Calculated properties

Crystal, Case, Functional, Remark, Result
(CH3)2NNH2 on Ru(0001) with 5.9 preadsorbed CH3 per nm², supercell area of 1.02 nm², r2SCAN+rVV10//rev-vdW-DF2, the same calculation in rev-vdW-DF2 missed its lab check on clean surfaces, "binding energy to the surface (negative if bound) -1.03 eV; E_ads − E_ads(clean surface), positive if weaker 1.03 eV"
Rh(acac)(CO)2 adsorbed on Rh(111) precovered with 7.6 CO per nm², "1.57 nm² cell, acac: acetylacetonate", r2SCAN+rVV10//rev-vdW-DF2, the same calculation in rev-vdW-DF2 missed its lab check on clean surfaces; the slab's lower magnetic state isn't used, "binding energy to the surface (negative if bound) -2.96 eV; E_ads − E_ads(clean surface), positive if weaker 0.98 eV"
Ir(CH2CHCH2)(CO)3 adsorbed on the Ir(211) surface precovered with 7.7 × 10^14 O atoms/cm², supercell area of 1.82 nm², rev-vdW-DF2, this method missed its lab check on clean surfaces; an adsorbed state may be short-lived; it may split as it lands, "binding energy to the surface (negative if bound) -2.26 eV; E_ads − E_ads(clean surface), positive if weaker 1.72 eV"
pyridine adsorbed on α-cristobalite SiO2(101) with 4.9 Si-H per nm², "molecular adsorbate, areal density 0.61 nm⁻²", RPBE-D3//r2SCAN+rVV10, not checked against measurements, ΔE_ads (negative means binding) -0.35 eV
"SiMe3Cl adsorbed on bare Ge(111), with adatoms and rest atoms (2×2)", "molecular adsorbate, areal density 0.60 nm⁻²", HSE06-D3//r2SCAN+rVV10, the same calculation in r2SCAN+rVV10 missed its lab check, ΔE_ads (negative means binding) -0.60 eV
"W(NtBu)2(NMe2)2 adsorbed on Si(111), with one Cl on each top Si atom", "molecular adsorbate, areal density 0.65 nm⁻²", HSE06-D3//r2SCAN+rVV10, "not checked against measurements; the gap nearly closes, so it's sensitive to the cell and method", ΔE_ads (negative means binding) -0.72 eV
WF6 on the clean TiO2-terminated tetragonal SrTiO3(001) surface, "molecular adsorbate, areal density 0.83 nm⁻²", r2SCAN+rVV10, "not checked against measurements; the real surface's reconstruction is left out; at best metastable, as a reacted form is lower in r2SCAN+rVV10", ΔE_ads (negative means binding) -2.54 eV
SiH(CH3)3 adsorbed on Mo(110) precovered with 8.0 Cl per nm², 1.12 nm² cell, rev-vdW-DF2, this method missed its lab check on clean surfaces, binding energy to the surface (negative if bound) -0.36 eV
"SiMe4 adsorbed on hydroxylated monoclinic HfO2(001), with 7.6 bridging OH per nm²", "molecular adsorbate, areal density 0.95 nm⁻²", r2SCAN+rVV10, not checked against measurements, ΔE_ads (negative means binding) -0.53 eV
"H2 adsorbate on the (110) face of fluorinated rutile SnO2, 4.7 terminal F/nm² and 4.7 bridging F/nm²", "molecular adsorbate, areal density 0.78 nm⁻²", ωB97M-V//r2SCAN+rVV10, not checked against measurements; depends on the slab's thickness, ΔE_ads (negative means binding) -0.09 eV
SiH2Cl2* on NbSi2(10-12) (Si-terminated) with 9.1 Cl per nm² pre-adsorbed, supercell area of 1.53 nm², r2SCAN+rVV10//rev-vdW-DF2, the same calculation in rev-vdW-DF2 missed its lab check on clean surfaces; the surface itself rearranges; the layer rearranges into a lower form than its reference; an adsorbed state may be short-lived; it may split as it lands; the layer has a lower arrangement that the search missed; the search may have missed a lower arrangement of the layer; may include a further rebuilding of the surface, binding energy to the surface (negative if bound) -0.37 eV
SiCl2I2 adsorbed on Ni/Si-terminated NiSi(010) (axes b < a < c), -, RPBE//rev-vdW-DF2, the same calculation in rev-vdW-DF2 missed its lab check, "binding energy to the surface (negative if bound) 0.32 eV; E_f (vs. HCl(g), SiH4(g), HI(g), H2(g)) -2.17 eV"
"acetylacetone (enol) adsorbed on zinc-blende ZnS(110), with one H2S for each top Zn, a third of them split into SH and H", "molecular adsorbate, areal density 0.82 nm⁻²", rev-vdW-DF2//r2SCAN+rVV10, not checked against measurements, ΔE_ads (negative means binding) -0.55 eV
MoBr4* on Mo3Si(110) (Si-terminated) with 5.9 I per nm² pre-adsorbed, supercell area of 1.35 nm², rev-vdW-DF2, this method missed its lab check on clean surfaces; an adsorbed state may be short-lived, binding energy to the surface (negative if bound) -0.41 eV
CH3CH2CH3/NiAl(100) (Al-terminated), -, r2SCAN+rVV10//rev-vdW-DF2, the same calculation in rev-vdW-DF2 missed its lab check, "binding energy to the surface (negative if bound) -0.28 eV; E_f (vs. CH4(g), H2(g)) 1.23 eV"
CH4 on the Al-terminated (110) surface of D0₂₃ ZrAl3, -, RPBE//rev-vdW-DF2, the same calculation in rev-vdW-DF2 missed its lab check, binding energy to the surface (negative if bound) 0.04 eV
Si3H8 surface species on the mixed Co–Si termination of CoSi(100) with cyclopentadienyl (Cp) preadsorbed at an areal density of 1.9 nm⁻², supercell area of 1.56 nm², r2SCAN+rVV10//rev-vdW-DF2, the same calculation in rev-vdW-DF2 missed its lab check on clean surfaces; an adsorbate has partly split; an adsorbed state may be short-lived; it may split as it lands; the slab's lower magnetic state isn't used, binding energy to the surface (negative if bound) -3.62 eV
enol tautomer of acetylacetone on pristine TaC(100), "molecular adsorbate, areal density 0.78 nm⁻²", r2SCAN+rVV10, this method missed its lab check, ΔE_ads (negative means binding) -2.07 eV
TaCl5 on GaN(0001) where each top Ga atom carries either OH (three in four) or H2O (one in four), "molecular adsorbate, areal density 0.95 nm⁻²", r2SCAN+rVV10, "not checked against measurements; the slab has an unscreened polarization field; the surface is metastable, as it has a lower form; a bond of the surface opens", ΔE_ads (negative means binding) -1.91 eV
Pt(MeCp)Me3 adsorbed on bare RuAl(110), "molecular adsorbate, areal density 1.00 nm⁻²", rev-vdW-DF2, "the same calculation in r2SCAN+rVV10 missed its lab check; partly dissociated, with a bond stretched by over 18%; at best metastable, as a reacted form is lower in r2SCAN+rVV10", ΔE_ads (negative means binding) -2.56 eV
GaEt3 adsorbed on bare Cu(100), "coverage 0.99 per nm², intact", r2SCAN+rVV10, "this method missed its lab check; partly dissociated, with a bond stretched by over 18%", ΔE_ads (negative means binding) -1.61 eV
HI_ad on the RhAl(110) facet terminated by both Al and Rh and already bearing I adatoms at an areal density of 4.9 nm⁻², supercell area of 1.01 nm², RPBE//rev-vdW-DF2, the same calculation in rev-vdW-DF2 missed its lab check on clean surfaces; an adsorbed state may be short-lived, binding energy to the surface (negative if bound) 0.19 eV
AlH2(iPr-amd) adsorbed on Al/Cu-terminated θ-CuAl2(101), "iPr-amd: N,N'-diisopropylacetamidinate", RPBE//rev-vdW-DF2, the same calculation in rev-vdW-DF2 missed its lab check, "binding energy to the surface (negative if bound) 0.25 eV; formation energy relative to Al(s), CH4(g), NH3(g) and H2(g) 8.19 eV"
MeCpPtMe3 adsorbed on clean Al(111), "molecular adsorbate, areal density 0.91 nm⁻²", vdW-DF2, "the same calculation in r2SCAN+rVV10 missed its lab check; at best metastable, as a reacted form is lower in r2SCAN+rVV10", ΔE_ads (negative means binding) -0.52 eV
"SiMe3(NHSiMe3) adsorbed on hydroxylated wurtzite ZnO(0001), with 5.6 bridging OH per nm²", "coverage 0.92 per nm², intact", r2SCAN+rVV10, not checked against measurements; the slab has an unscreened polarization field; a bond of the surface opens, ΔE_ads (negative means binding) -1.02 eV
RuCp2 adsorbed on bare β-Si3N4(10-10), "molecular adsorbate, areal density 0.76 nm⁻²", rev-vdW-DF2//r2SCAN+rVV10, not checked against measurements, ΔE_ads (negative means binding) -1.86 eV
Sc(Me-amd)3 adsorbed on Al/Sc-terminated Al3Sc(111) precovered with 3.4 C2H5 per nm², "2.03 nm² cell, Me-amd: N,N'-dimethylacetamidinate", RPBE//rev-vdW-DF2, the same calculation in rev-vdW-DF2 missed its lab check on clean surfaces, "binding energy to the surface (negative if bound) 2.59 eV; E_ads − E_ads(clean surface), positive if weaker 2.35 eV"
HI on Ru/Si-terminated RuSi(110) (CsCl type) with 5.1 I/nm² precoverage, supercell area of 0.97 nm², RPBE//rev-vdW-DF2, the same calculation in rev-vdW-DF2 missed its lab check on clean surfaces, "binding energy to the surface (negative if bound) 0.35 eV; E_ads − E_ads(clean surface), positive if weaker 0.37 eV"
"Si(OEt)4 adsorbed on hydroxylated β-Ga2O3(010), with 5.8 terminal OH and 5.8 bridging OH per nm²", "molecular adsorbate, areal density 0.73 nm⁻²", RPBE-D3//r2SCAN+rVV10, not checked against measurements, ΔE_ads (negative means binding) -0.96 eV
"adsorbed WBr5 on tetragonal WSi2(112) (Si termination, Si precoverage 14.5 nm⁻²)", supercell area of 1.24 nm², rev-vdW-DF2, this method missed its lab check on clean surfaces; it may split as it lands; the search may have missed a lower arrangement of the layer, "binding energy to the surface (negative if bound) -3.26 eV; E_ads − E_ads(clean surface), positive if weaker 0.16 eV"
"Pt(CH3)2(CO)2 adsorbed on a PtSi(011) slab (axes b < a < c), Si-terminated and precovered with 5.7 Cl per nm²", supercell area of 1.58 nm², optB88-vdW//rev-vdW-DF2, the same calculation in rev-vdW-DF2 missed its lab check on clean surfaces; the surface itself rearranges, binding energy to the surface (negative if bound) -0.54 eV
"trisilylamine adsorbed on fluorinated anatase TiO2(101), with 5.2 terminal F and 5.2 bridging F per nm²", "molecular adsorbate, areal density 0.86 nm⁻²", rev-vdW-DF2//r2SCAN+rVV10, "not checked against measurements; the gap nearly closes, so it's sensitive to the cell and method; at best metastable, as a reacted form is lower in r2SCAN+rVV10", ΔE_ads (negative means binding) -0.34 eV